DFT results

LDA run on trigonal VMoS3Se (space group P3m1, trigonal), biaxially strained by -1.2% in the (0001) plane finished: total magnetic moment per atom = 0.0 Bohr magnetons per atom